At the r2SCAN+rVV10 level, Sr₂YNpS₆ (strontium yttrium neptunium sulfide) [P2₁/c] shows a largest spin moment within a sphere of 2.32 μB and a best other order less best altermagnet of -5.9 meV per magnetic atom.

At the r2SCAN+U level, Ba₂YWO₆ (barium yttrium tungsten oxide) [R3̄m] shows a largest spin moment within a sphere of 0.44 μB.

According to DFT-r2SCAN, NbCoRhPd intermetallic [Pmmm] has a largest spin moment within a sphere of 1.62 μB.

At the DFT-r2SCAN level, Cs₂AgP₂O₇ [Cc] shows a largest spin moment within a sphere of 0.44 μB and a best other order less best altermagnet of -1.4 meV per magnetic atom.